[ωB97M-V//r²SCAN+rVV10] pristine InP(110) surface, etch step CH3Cl(g) → CH3 (on 1 P) + Cl (on 1 In) (CH3Cl breaking its C-Cl bond), 1.47 nm² cell (remark: not checked against measurements): activation energy from the adsorbed state = 0.81 eV, E_TS relative to the separated reactants = 0.20 eV, reverse activation energy = 2.01 eV
[ωB97X-D3(BJ)] intermediate of the gas-phase reaction Hf(CH3O)3Cp + cyclo[NHSiH2NHSiH2] → Hf(NHSiH2NHSiH2OCH3)(CH3O)2Cp, singlet, with both the old and the new bonds, off the path; second reactant: a molecular model of a silazane ring of two Si; surface modeled: silicon nitride: Hirshfeld charge of the first reactant fragment = 0.14 e
[HSE06 on r²SCAN geometries] amorphous Ga-Zn-O with Ga:Zn = 1:2, O atom (bonded to 2 Ga and 1 Zn; 3.12 Å from the defect) at an O vacancy holding one H (charge -1; as H on metal; the missing O was bonded to 1 Ga and 3 Zn; nearest metals Zn at 1.3 Å, Ga at 1.7 Å, Zn at 2.0 Å, Zn at 2.1 Å and Zn at 3.2 Å) (remark: such values missed their lab check; a learned potential made the glass; it may ionize in a larger cell; metals trap two of the electrons, and in HSE06 such forms are almost never as stable as charge +1): ¹⁷O quadrupole coupling C_Q (eQV_zz/h) = -3.95 MHz
[r²SCAN+rVV10] (101) surface of α-cristobalite SiO2 with 4.9 Q³ silanols/nm², band of the rock of CH3 bonded to Si (the highest in wavenumber of 3 such; 2 modes per cell) at the reacting site after the step O-H* + SiMe3(OMe) → O-SiMe2(OMe)* + CH4, 1.6 nm² cell (remark: the product may have lower forms): relative contribution of the named vibration to the band = 64 %